[optB88-vdW//rev-vdW-DF2] Ru(dmbd)(CO)3 adsorbed on Ru(0001) precovered with 7.5 H per nm², 1.59 nm² cell, dmbd: 2,3-dimethylbutadiene (remark: the same calculation in rev-vdW-DF2 missed its lab check on clean surfaces; a ligand is bound by another atom than usual; an adsorbed state may be short-lived): adsorption energy relative to that on the clean surface (positive = destabilized) = 0.25 eV
[r2SCAN+rVV10//rev-vdW-DF2] MoCl4 adsorbed on Mo(110) precovered with 10.7 NH per nm², 1.12 nm² cell (remark: the same calculation in rev-vdW-DF2 missed its lab check on clean surfaces; the layer rearranges into a higher form than its reference, and a lower one may exist; an adsorbed state may be short-lived; it may split as it lands): adsorption energy relative to that on the clean surface (positive = destabilized) = 3.42 eV